First-principles data

formula & space group & system & theory & remark & result \\
\hline
XeF$_{2}$ on pristine freestanding graphene & - & coverage 0.77 per nm², intact & rev-vdW-DF2//r²SCAN+rVV10 & not checked against measurements & energy of adsorption, negative when adsorption is favorable -0.24 eV \\
pristine (110) facet of Mo & - & ordered monolayer of the amine C8H19N (R-NH2 → RNH2*, R = octyl), 4.77 molecules per nm², 1 per cell & rev-vdW-DF2 & this kind of calculation missed its lab check; such changes were mostly too negative & work function change upon coating -2.71 eV \\
monoclinic hafnium zirconate & Pc & Zr monovacancy (VZr), net spin 0 μB at charge -2 and 1 μB at charge -3, in a metastable form at charge -2 & r2SCAN & a lower electronic state was found; one charge is never the lowest (negative U); the host also self-traps holes; such barriers missed their lab check, and real ones can be far lower & ΔE$_{b}$ for hole capture, q = -3 (classical, from potential energy curves along the configuration coordinate) 0.19 eV \\
gaseous Mo(NtBu)2(NH2)⁺ & - & cation of: amidobis(tert-butylimido)molybdenum & ωB97M-V//ωB97X-D3(BJ) & - & spin multiplicity of the ground state 1 \\
CH$_{3}$O_ads → HCHO_ads + H_ads on aluminum-terminated Al$_{3}$Ti(110) & - & - & optB88-vdW//rev-vdW-DF2 & not checked against measurements & surface reaction energy ΔE, each adsorbate in its own cell 0.82 eV \\
initially bare Si0.5Ge0.5(100), with buckled dimers (p(2×2)), after adsorbing 13.1 F per nm² & - & removal of one surface atom as GeF4(g), 1.23 nm² cell & rev-vdW-DF2//r²SCAN+rVV10 & not checked against measurements; a rebuilt layer, which a real surface needn't reach; an upper bound; one random arrangement of the alloy & minimum removal energy over the sites sampled, any ligands coming from the surface 4.60 eV \\
α-aluminum(III) oxide & - & vacancy-Mg pair (VO–MgAl), charge 0, spin 1/2, about C1 symmetry & HSE06 & - & combined contribution of all aluminum atoms to the net spin magnetisation 0.51 electrons; combined contribution of all magnesium atoms to the net spin magnetisation 0.18 electrons; combined contribution of all oxygen atoms to the net spin magnetisation 0.31 electrons \\
(001)-oriented polar orthorhombic ZrO$_{2}$ (space group Pca2_1) between short-circuited (0001)-oriented titanium electrodes & - & 8 cation planes thick, hcp Ti strained to fit the film, abrupt single-domain model, polarization counted from cubic fluorite & spin-polarized r²SCAN+rVV10 on geometries relaxed without spin & the same calculation in r2SCAN+rVV10 missed its lab check; includes any change in the interface's bonding & Δφ$_{Bn}$ on switching P from pointing toward the electrode to pointing away from it 0.07 eV \\
Ru(CO)$_{3}$(N$_{2}$)⁺ → N$_{2}$⁺ + Ru(CO)$_{3}$ (gas phase) & - & - & ωB97M-V//ωB97X-D3(BJ) & not checked against measurements; unsure, as CCSD(T) disagrees & D(0 K) 9.75 eV \\
rutile TiO$_{2}$ with 1 Ti replaced by La and 1 O by F in a supercell of 16 formula units & - & lowest arrangement found, stress-free, space group Cm, the ideal rutile cell's axes a ≤ b & LDA & not checked against measurements; the rutile cell is partly reconstructed; the rutile cell can't hold a distortion that may lower it & lattice parameter a 4.583 angstrom; b-axis length 4.587 angstrom; length of lattice vector c 2.988 angstrom; V per formula unit 31.40 Å^3; largest deviation of α, β or γ from 90° 1.1 deg \\
bare TiN(100) surface & - & reaction [C2H3O2]* + Mo(MeCp)(CO)2(NO) → [C2H3O2]Mo(MeCp)(CO)(NO)* + CO (Mo(MeCp)(CO)2(NO) = dicarbonyl(methylcyclopentadienyl)(nitrosyl)molybdenum) at a full inhibitor layer of acetic acid (bound by AcOH → C2H3O2* + ½ H2; 5.6 per nm²), 1.78 nm² cell & rev-vdW-DF2//r²SCAN+rVV10 & not checked against measurements; a higher saddle may lie on the way; an unconfirmed saddle; its electronic state is in doubt; other bonds change too & activation energy E$_{a}$ referenced to the adsorbed state 2.41 eV \\
α-quartz silicon(IV) oxide & P3$_{2}$21 & H in an interstitial position (H$_{\mathrm{i}}$), in the growth that favours it most, with chemical potentials relative to the elements of -0.71 eV for H & r²SCAN with HSE06 band edges & not checked against measurements & formation energy at the VBM for charge state +1 -2.13 eV; formation energy at the VBM for charge state 0 3.27 eV; formation energy at the VBM for charge state -1 8.07 eV; defect formation enthalpy with the Fermi energy at midgap 1.77 eV \\